{"formula": "AlInCu2S4(100)", "sg": "#121", "case": "thickness t = 13.5 Å", "xc": "WC", "remark": "doubtful: it includes the strain energy of another functional's geometry", "surface energy [J/m²]": 0.93}